β-ZrF4(100) with one extra ZrF4 unit, added Zr atom (originally bonded to 6 F) carrying 3 H (the surface has 3 F fewer), 1.54 nm² cell; r²SCAN+rVV10; Bader charge of the Zr atom 2.56 e; total Bader charge of the ligands -1.46 e; outward displacement of the Zr atom -0.94 Å; length of the Zr atom's shortest bond to the surface 2.17 Å; number of the Zr atom's remaining bonds to the surface 4
lone cobalt atom on iridium (111) carrying 25% of a monolayer of carbon; transition-state theory on r²SCAN+rVV10 (remark: not checked against measurements; the search for paths was incomplete; a lower route may have been missed; the added element's arrangement is assumed); rate per path of hopping in the easiest direction (25 °C) 5.9e-11 s⁻¹; rate per path of hopping in the easiest direction (100 °C) 2.8e-06 s⁻¹; rate per path of hopping in the easiest direction (250 °C) 0.59 s⁻¹; rate per path of hopping in the easiest direction (400 °C) 540 s⁻¹
amorphous InGaZnO_x (In/Ga/Zn molar ratio 5/1/3), In atom (bonded to 5 O; 2.36 Å from the defect) at an O vacancy (charge +2; the missing O was bonded to 2 In and 2 Zn; nearest metals Zn at 1.8 Å, Zn at 2.0 Å, In at 2.4 Å, In at 2.4 Å and Ga at 3.1 Å); LAK on r²SCAN geometries (remark: such values missed their lab check, which had only other elements; a learned potential made the glass; includes a lasting rearrangement of the glass); quadrupole coupling C_Q of ¹¹⁵In 258 MHz
hydroxylated α-Al2O3(0001), with 15.3 bridging OH per nm², recoil ejection of Al from the surface, kick along the outward normal to the Al atom, which has 6 Al-O bonds to the surface and lies 1.76 Å below the highest atom, 1.37 nm² cell at 0 K; r²SCAN molecular dynamics (remark: not checked against measurements; may be off, as the trajectory didn't conserve energy well; it passes close to another atom; from the kinematics of one elastic head-on hit from behind, so not a sputtering threshold); minimum He ion energy to give the threshold recoil 17.4 eV; minimum Ne ion energy to give the threshold recoil 7.99 eV; minimum Ar ion energy to give the threshold recoil 8.13 eV; minimum Kr ion energy to give the threshold recoil 10.6 eV; minimum Xe ion energy to give the threshold recoil 13.8 eV; minimum electron energy to give the threshold recoil 88.6 keV
amorphous-phase HfAl2O5, one H2 molecule, at one cell's bottleneck, in a ring of 3 Al, 2 Hf and 5 O atoms, centred 1.59 Å from the nearest atom of the undisturbed glass, closest contact H to O 1.93 Å; r²SCAN on r²SCAN+rVV10 geometries (remark: not checked against measurements; a learned potential made the glass; bonds of the glass change; for the intact gas, which may also react with the glass); barrier to permeation (highest point of the easiest path through the glass, relative to the free gas) 2.01 eV; barrier to diffusion (highest point of the easiest path through the glass, relative to the lowest site) 1.55 eV
RuAl (Pm-3m), randomly placed Sb atoms on Al sites, 25.0 per 100 lattice sites, or 50% of the Al sites; DFT (PBEsol); shortest distance from Al to the nearest Al 2.89 Å; shortest distance from Al to the nearest Sb 2.97 Å; shortest distance from Al to the nearest Ru 2.52 Å; shortest distance from Sb to the nearest Sb 3.04 Å; shortest distance from Sb to the nearest Ru 2.56 Å; shortest distance from Ru to the nearest Ru 2.99 Å
amorphous-phase La2Si2O7, one H2O molecule, at one cell's bottleneck, in a ring of 3 La, 1 Si and 4 O atoms, centred 1.66 Å from the nearest atom of the undisturbed glass, closest contact H to O 1.40 Å; rev-vdW-DF2 on r²SCAN+rVV10 geometries (remark: not checked against measurements; a learned potential made the glass; bonds of the glass change; for the intact gas, which may also react with the glass; a lower site may be missing); barrier to diffusion (highest point of the easiest path through the glass, relative to the lowest site) 1.66 eV
clean θ-TaN(0001) (Ta-terminated), ordered monolayer of the carboxylic acid C9H18O2 (R-COOH → RCOO* + ½ H2, R = octyl), 5.38 molecules per nm², 2 per cell; rev-vdW-DF2 (remark: not checked against measurements); work function of the uncoated surface 5.29 eV
isolated slab with 6 metal-atom layers built from bulk antipolar Pbca ZrO2 in the (100) orientation, indexed on a 10.1 × 5.3 × 5.1 Å cell, at +1.5% biaxial strain, bare; one-shot HSE06 on r²SCAN+rVV10 orbitals and geometries (remark: not checked against measurements; it may have no barrier to the lower form; only metastable); surface energy (mean of both faces, relative to the equally strained crystal) 1.66 J/m2; energy relative to the bulk monoclinic (P21/c) phase without strain 554.7 meV per cation
GaAl3P4 (P-43m), Si_P defect, an ordered alloy; DD-RSH-CAM (remark: this method missed its lab check on levels); zero phonon line (electron capture at charge 0) 1.72 eV; relaxation energy (electron capture at charge 0) 0.33 eV; mean phonon energy (electron capture at charge 0) 44 meV; lower bound on the Huang Rhys factor (electron capture at charge 0) 7.7; classical barrier to nonradiative capture (electron capture at charge 0) 1.42 eV; emission peak if radiative (electron capture at charge 0) 1.38 eV
an O vacancy with added H near the interface of orthorhombic Hf0.5Zr0.5O2(100) on amorphous SiO2, 3.0 Å into the orthorhombic Hf0.5Zr0.5O2 from interface 1; HSE06 hybrid DFT (remark: one site in one model; shallow levels aren't counted; the passivant doesn't stay bonded at the defect; a nearby site is lower; a lower state of another sort isn't counted; includes a wider rearrangement of the stack; its depth differs with its charge); stable charge with the Fermi level at the VBM of orthorhombic Hf0.5Zr0.5O2 3 e; stable charge with the Fermi level at the CBM of orthorhombic Hf0.5Zr0.5O2 -1 e
wurtzite GaN (P63mc), Be on Ga's site next to S on N's site, charge 0, Cs symmetry, atom: the defect's Be, with 3 N and 1 S as neighbours; r2SCAN meta-GGA; single-atom (Einstein) wavenumber (stiffest axis, with all other atoms held) 597 cm-1; single-atom (Einstein) wavenumber (middle axis, with all other atoms held) 582 cm-1; single-atom (Einstein) wavenumber (softest axis, with all other atoms held) 574 cm-1
A-type lanthanum sesquioxide, Zr_La–Sr_La, charge 0; r2SCAN meta-GGA (remark: such values missed their lab check, which had only other elements); initial-state La 3d binding-energy shift from the perfect crystal (one atom 3.2 Å from the defect's centre) -0.05 eV; initial-state La 3d binding-energy shift from the perfect crystal (mean over 2 atoms 5.1 Å from the defect's centre) 0.18 eV
the reaction Al(N(CH3)2)2(Cp)* → Al(N(CH3)2)2* + (Cp)* on Al-terminated Ni2Al3(10-11); rev-vdW-DF2; Al-C distance in the transition state (breaking bond) 2.86 Å; magnitude of the transition state's imaginary frequency (rigid slab) 55 cm-1; net Bader charge on the adsorbate in the transition state -2.01 e; zero-point correction to the forward barrier -0.03 eV
wurtzite aluminium nitride, Ge_Al–Ca_Al, charge -1, spin 1/2, about C1 symmetry, nucleus: Ca with 5 N at 2.19 to 2.96 Å, part of the defect, 3.28 Å from the atom with the most spin; r²SCAN on HSE06 geometries (remark: this charge is never the stable one); quadrupole coupling eQVzz/h of ⁴³Ca -1.17 MHz; net spin on the atom (in its Voronoi cell) 0.001 electrons
SiH3SiH2 adsorbate on Si-terminated CoSi2(111) bearing 5.4 Co atoms nm⁻², 1.12 nm² cell; rev-vdW-DF2; net Bader charge on the adsorbate 0.12 e; work function change on adsorption -0.13 eV; highest harmonic wavenumber of the adsorbate 2168 cm-1